LaRhSn2 in C2/m, Ba substituting for La (14-fold site), 1 in 8 by PBEsol → substitutional energy 0.63 eV
Mg2Pb2SnS5 in C2/m, Na substituting for Mg, 1 in 6 by HSE06 → calculated largest gap near E$_{F}$ 0.646 eV, calculated E$_{gap}$ (HOMO-LUMO) 0.000 eV
SrSn$_{2}$Te$_{3}$ in Pmc2$_{1}$, neutral Te on the Sn site (6-fold site), 24-atom supercell by HSE06 → calculated largest gap near E$_{F}$ 0.400 eV, calculated E$_{gap}$ (HOMO-LUMO) 0.400 eV, total magnetization of the cell 2 Bohr magnetons, maximum atom-resolved spin moment 0.634 Bohr magnetons
Au$_{6}$CuInSn$_{8}$ in P$\bar{3}$m1, Al replacing Sn (site 2 of 4), site fraction 1/24 by PBEsol → substitutional energy -0.08 eV
Nb$_{3}$Ni in Pm$\bar{3}$n, neutral Nb vacancy, 32-site supercell, μ_Ni at the Ni-rich limit by SevenNet-l3i5 (machine-learned potential) → formation enthalpy 1.93 eV
(11$\bar{2}$0) Sc$_{4}$Ag$_{2}$ZnGa surface in R$\bar{3}$m, 4.7 Å thick layer by r²SCAN → mean nearest-neighbour distance 2.772 Å, separation of the film's two opposite outermost atomic planes 2.545 Å, minimum interatomic distance 2.721 Å
KNaTl$_{2}$O$_{2}$ in Cm, Zn replacing Tl (site 1 of 2), site fraction 1/12 by r²SCAN+rVV10 (remark: doubtful) → substitutional energy 0.30 eV
Ti2NbSn in P4/mmm, Mo substituting for Ti, 1 in 16 by r²SCAN → substitutional energy 0.51 eV
(1 0 0) Y$_{2}$HfRh$_{2}$ surface in P4/mbm, 6.9 Å thick layer by PBEsol → γ$_{surf}$ 1.91 J/m^2
B5PAs2Sb2 in Imm2, (010) surface, 3.5 Å film by r²SCAN (remark: doubtful) → electron work function 4.31 eV
CuHg$_{2}$GaTeS$_{3}$ in Cm by r²SCAN → avg. distance from S to its 4 NNs 2.461 Å, avg. distance from Te to its 4 NNs 2.685 Å
PbFCl-type gadolinium oxychloride by HSE03 → net magnetization 2.33 μ_B/atom
(0 0 1) Y$_{2}$Al surface in Pnma, 18.7 Å thick layer by WC → density of states within about 0.2 eV of the Fermi energy 1.031 states/eV per atom
MgCdS$_{2}$ in R3m by DD-PBE0 → calculated largest gap near E$_{F}$ 3.252 eV, calculated E$_{gap}$ (HOMO-LUMO) 3.252 eV
Zr$_{3}$MoC$_{2}$N$_{2}$ in Cm by r²SCAN → density of states within about 0.2 eV of the Fermi energy 0.391 states/eV per atom
AlB2-type YB2 in P6/mmm by vdW-DF-C09 → density of states within about 0.4 eV of the Fermi energy 0.334 states/eV per atom